{"compound": "orthorhombic Ag3SeF8", "space_group": "C222", "method": "r2SCAN meta-GGA", "ħω_p [eV]": 0.45, "RMS Fermi velocity [×10⁵ m/s]": 0.48, "electrical resistivity times electron MFP [×10⁻¹⁶ Ω m²]": 175, "min. plasma freq. [eV]": 0.14, "plasma frequency along the direction where it is highest [eV]": 0.72, "ρ0λ along the best axis [×10⁻¹⁶ Ω m²]": 75.4}
{"compound": "KCuBr2", "space_group": "Cmcm", "method": "r2SCAN+rVV10", "splitting of the top two valence bands [eV]": 0.03}
{"compound": "orthorhombic TiSbSe3", "space_group": "Pnma", "method": "r2SCAN+rVV10", "number of electrons in occupied 3d states per Ti atom": 2.7, "band center ε_3d − EF of occupied Ti states [eV]": -2.44, "number of electrons in occupied 5s states per Sb atom": 1.9, "band center ε_5s − EF of occupied Sb states [eV]": -9.44, "number of electrons in occupied 5p states per Sb atom": 2.5, "number of electrons in occupied 4p states per Se atom": 4.5}
{"compound": "K2Sn(AsO4)2", "space_group": "P-3", "method": "r2SCAN meta-GGA", "Vzz(As) [×10²¹ V/m²]": -6.17, "η of the EFG at As": 0.00, "magnitude of the As quadrupole coupling constant [MHz]": 46.4, "highest-frequency As NQR line [MHz]": 23.2}
{"compound": "monoclinic Tl4SBrF", "space_group": "P21/m", "method": "r2SCAN+rVV10", "number of electrons in occupied 6s states per Tl atom": 1.7, "band center ε_6s − E_VBM of occupied Tl states [eV]": -4.47, "number of electrons in occupied 6p states per Tl atom": 0.8, "band center ε_6p − E_VBM of occupied Tl states [eV]": -3.37, "number of electrons in occupied 3p states per S atom": 4.6, "band center ε_3p − E_VBM of occupied S states [eV]": -1.71}
{"compound": "triclinic CaNi2O4 (calcium nickel oxide)", "space_group": "P-1", "method": "r2SCAN+U", "average volume of calcium atoms by Bader partitioning [Å3]": 11.7, "average volume of nickel atoms by Bader partitioning [Å3]": 7.8, "average volume of oxygen atoms by Bader partitioning [Å3]": 13.0}
{"compound": "orthorhombic NiRhO4 (nickel rhodium oxide)", "space_group": "Cmmm", "method": "r2SCAN+U", "spectral width of the indefinite-permittivity range [eV]": 0.00, "average interband ε₂ between 800 and 2500 nm": 21}
{"compound": "cubic Ho-Mn compound HoMn2", "space_group": "Fd-3m", "method": "r2SCAN meta-GGA", "closest Mn–Mn contact distance [Å]": 2.75, "NN Ho–Mn separation [Å]": 3.23}
{"compound": "rhombohedral Y8CAs3S3", "space_group": "R-3m", "method": "r2SCAN meta-GGA", "CIE L*": 56, "a* (CIELAB colour)": -5, "b* (CIELAB color)": -6, "CIELAB chroma": 8}
{"compound": "Rb3La3US8", "space_group": "R-3m", "method": "r2SCAN+rVV10", "effective mass of conduction electrons within the a–b plane [m_e]": 2.0}
{"compound": "tetragonal Ta-In compound Ta3In", "space_group": "P4/mmm", "method": "r2SCAN meta-GGA", "average volume of tantalum atoms by Bader partitioning [Å3]": 18.0, "average volume of indium atoms by Bader partitioning [Å3]": 20.9}
{"compound": "C13H10BrNO2", "space_group": "P-1", "method": "r2SCAN+rVV10", "ΔHf [eV atom⁻¹]": -0.2}